Simulation summary

Y3IrPtIn3 (space group P-6) | DFT-r2SCAN | plasma frequency 4.16 eV | rms Fermi velocity 5.37 ×10⁵ m/s | resistivity times mean free path 16.3 ×10⁻¹⁶ Ω m² | lowest plasma frequency 3.72 eV | highest plasma frequency 4.93 eV | resistivity times mean free path along best axis 12.1 ×10⁻¹⁶ Ω m²
Zr2NbB6 (space group P6/mmm) | DFT-r2SCAN | plasma frequency 6.62 eV | rms Fermi velocity 8.94 ×10⁵ m/s | resistivity times mean free path 10.3 ×10⁻¹⁶ Ω m² | lowest plasma frequency 6.53 eV | highest plasma frequency 6.67 eV | resistivity times mean free path along best axis 10.2 ×10⁻¹⁶ Ω m²
ScRuGe (space group P-62m) | DFT-r2SCAN | plasma frequency 2.86 eV | rms Fermi velocity 4.17 ×10⁵ m/s | resistivity times mean free path 27.4 ×10⁻¹⁶ Ω m² | lowest plasma frequency 0.66 eV | highest plasma frequency 4.87 eV | resistivity times mean free path along best axis 9.46 ×10⁻¹⁶ Ω m²
Ca2RuGa3 (space group P63/mmc) | DFT-r2SCAN | plasma frequency 3.13 eV | rms Fermi velocity 3.63 ×10⁵ m/s | resistivity times mean free path 19.5 ×10⁻¹⁶ Ω m² | lowest plasma frequency 3.05 eV | highest plasma frequency 3.28 eV | resistivity times mean free path along best axis 15.5 ×10⁻¹⁶ Ω m²